formula  symmetry  case  method  remark  result
rutile (titania)  -  Mo substitutional on Ti (MoTi), charge 0, spin 1, about C2h symmetry, nucleus: Ti with 6 O at 1.89 to 2.00 Å, 2.97 Å from the atom with the most spin, mean of 2 alike  DD-PBE0 on HSE06 geometries  not checked against measurements  ⁴⁷Ti QCC 17.0 MHz
HfO2  Pca21  Ti on Hf's site next to a vacancy of O, charge -1, spin 1/2, on the O site with 4 Hf at a mean 2.18 Å, about C1 symmetry, nucleus: Ti with 6 O at 1.99 to 2.56 Å, part of the defect and with the most spin  DD-PBE0 on HSE06 geometries  not checked against measurements; the electron may be partly the host's own  ⁴⁷Ti QCC 39.5 MHz
bixbyite indium(III) oxide  -  Zn-Ti pair (ZnIn–TiIn), charge +1, spin 1/2, on the In site with 6 O at a mean 2.19 Å and the In site with 6 O at a mean 2.19 Å, about C1 symmetry, nucleus: Ti with 6 O at 1.88 to 2.16 Å, part of the defect, 5.7 Å from the atom with the most spin  PBEsol on HSE06 geometries  not checked against measurements; a lower, rearranged state exists  ⁴⁷Ti QCC -23.4 MHz
antiferrodistortive STO  -  Mn substitutional on Ti (MnTi), charge -1, spin 2, about C1 symmetry, nucleus: Ti with 6 O at 1.80 to 2.05 Å, 3.89 Å from the atom with the most spin  HSE06  not checked against measurements; some of the distortion may be the host's own  ⁴⁷Ti QCC -21.2 MHz; EFG asymmetry (Vxx − Vyy)/Vzz 0.09
MgO  Fm-3m  B on Mg's site next to Ti on Mg's site, charge +2, spin 1/2, about C1 symmetry, nucleus: Ti with 6 O at 1.97 to 2.15 Å, part of the defect and with the most spin  DD-PBE0 on HSE06 geometries  not checked against measurements  ⁴⁷Ti QCC 41.0 MHz
aluminum nitride  -  Ti-Mg pair (TiAl–MgAl), charge +1, spin 1/2, about Cs symmetry, nucleus: Ti with 4 N at 1.88 to 1.93 Å, part of the defect, 4.99 Å from the atom with the most spin  r2SCAN on HSE06 geometries  not checked against measurements  ⁴⁷Ti QCC 11.8 MHz
4H-silicon carbide  -  Ti-O pair (TiSi–OC), 4H polytype, charge -1, spin 1/2, on the hexagonal site of C and the quasi-cubic site of Si, about Cs symmetry, nucleus: Ti with 1 O at 2.04 Å, 3 C at 2.07 to 2.30 Å and 1 Si at 2.61 Å, part of the defect and with the most spin  PBEsol on HSE06 geometries  not checked against measurements  ⁴⁷Ti QCC -21.5 MHz
monoclinic zirconium dioxide  P2₁/c  Ti-Ge pair (TiZr–GeZr), charge +1, spin 1/2, about C1 symmetry, nucleus: Ti with 7 O at 1.84 to 2.44 Å, part of the defect, 2.02 Å from the atom with the most spin  r2SCAN on HSE06 geometries  not checked against measurements; a lower, rearranged state exists; the sign means little, as η is near 1  ⁴⁷Ti QCC 25.6 MHz
HfZrO4  Pc  Mg on Hf's site next to Ti on Hf's site, polar orthorhombic phase, Hf and Zr in alternate (001) planes, charge -1, spin 1/2, about C1 symmetry, nucleus: Ti with 7 O at 1.78 to 2.57 Å, part of the defect, 3.8 Å from the atom with the most spin  r2SCAN on HSE06 geometries  not checked against measurements; this charge is never the stable one  ⁴⁷Ti QCC -30.9 MHz
β-silicon nitride  P6₃/m  Ti-B pair (TiSi–BSi), charge 0, spin 1/2, about Cs symmetry, nucleus: Ti with 4 N at 1.86 to 1.96 Å, part of the defect, 1.96 Å from the atom with the most spin  r2SCAN on HSE06 geometries  not checked against measurements  ⁴⁷Ti QCC 21.2 MHz